Simulation summary

ceria (CeO2) in Fm-3m, Cr on Ce's site | DD-RSH-CAM (remark: this charge state isn't settled) | minimum Cr–O interatomic distance in charge state +2 1.63 Å | magnitude of the Cr displacement from its lattice site for defect charge +2 0.00 Å | minimum Cr–O interatomic distance in charge state 0 1.75 Å | magnitude of the Cr displacement from its lattice site for defect charge 0 0.78 Å | minimum Cr–O interatomic distance in charge state -2 2.01 Å | magnitude of the Cr displacement from its lattice site for defect charge -2 0.85 Å